Calculated properties

SevenNet-l3i5+D3(BJ) (machine-learned potential) gives a neutral H interstitial in Mg4Sn3Ge3O16 (space group P3m1) (26-atom cell, from the pure elements) a formation energy of 0.29 eV.